r2SCAN+rVV10 run on RbGdS2 (10-11) surface [R-3m, no. 166], a half layer of Rb termination above S, from the bulk band edges finished: electron affinity χ = 1.91 eV
r2SCAN+rVV10 run on TlGaI4 (100) surface [P2_1/c, no. 14], 2 I termination above Tl, from the bulk band edges finished: electron affinity χ = 3.62 eV
r²SCAN run on Ce4NS3Cl3 (010) surface [Cmc2_1, no. 36], S termination above 2 Cl, from the bulk band edges finished: electron affinity χ = 3.66 eV
r²SCAN run on SrZrO3 [Cmcm], (010) surface, ending in Sr2O2 over O, from the bulk band edges finished: electron affinity χ = 0.31 eV
r²SCAN run on Sr2Cu3O5 [Immm], (001) surface, ending in Cu over O, from the bulk band edges finished: electron affinity χ = 4.45 eV
r2SCAN+rVV10 run on BaAg2Te2 (210) surface [Pnma, no. 62], 2 Ag termination above Ba, from the bulk band edges finished: electron affinity χ = 3.10 eV
r2SCAN+rVV10 run on C2H10AlB5N2O10 (100) surface [Pc, no. 7], O termination above BO, from the bulk band edges finished: electron affinity χ = 2.82 eV
HSE run on SrMnO3 (strontium manganite) [Pm-3m, no. 221], (211) surface, a half layer of O termination above SrMnO, from the bulk band edges finished: electron affinity χ = 4.89 eV
r2SCAN+rVV10 run on NaCdSb (101) surface [Pnma, no. 62], NaSb termination above Na, from the bulk band edges finished: electron affinity χ = 3.22 eV
r2SCAN+rVV10 run on Rb3Au3Sb2 (01-15) surface [R-3m, no. 166], a half layer of Au termination above Sb, from the bulk band edges finished: electron affinity χ = 2.31 eV
HSE run on Bi3NbO7 (001) surface [P-1, no. 2], a half layer of Bi termination above O, Bi and O, from the bulk band edges finished: electron affinity χ = 2.18 eV
r2SCAN+rVV10 run on BiAsSe3 (0001) surface [R3m, no. 160], Se termination above As, from the bulk band edges finished: electron affinity χ = 5.04 eV
r2SCAN+rVV10 run on NiGa2S4 [P-3m1], (0001) surface, ending in S over Ga, from the bulk band edges finished: electron affinity χ = 3.72 eV
HSE run on SiAsTe3 (10-14) surface [R-3, no. 148], Te termination above AsTe and Si, from the bulk band edges finished: electron affinity χ = 4.08 eV
r2SCAN+rVV10 run on In2TeS2 (110) surface [I4_1md, no. 109], In termination above a half layer of S and Te, from the bulk band edges finished: electron affinity χ = 3.79 eV
HSE run on ZnNiP4O12 (100) surface [C2/c, no. 15], O termination above O and O, from the bulk band edges finished: electron affinity χ = 3.73 eV